Sc<sub>6</sub>Pt<sub>2</sub>S in P2<sub>1</sub>/c was studied in r²SCAN, where its NN Sc–S separation equals 2.49 Å and its NN Sc–Pt separation equals 2.65 Å.
Within r2SCAN+rVV10, C<sub>16</sub>H<sub>28</sub>CoN<sub>10</sub>O<sub>10</sub> in P-1 is found to have a NN O–H separation of 0.97 Å, a NN C–H separation of 1.08 Å, a NN C–O separation of 1.25 Å, a nearest-neighbour N–N distance of 1.31 Å, a NN C–N separation of 1.32 Å and a NN Co–O separation of 2.07 Å.